{"compound": "gas-phase dissociation AlH3(NEtMe2) → AlH2(NEtMe2) + H", "method": "B2GP-PLYP-D3(BJ)//ωB97X-D3(BJ)", "remark": "not checked against measurements", "BDE at 0 K [eV]": 3.69}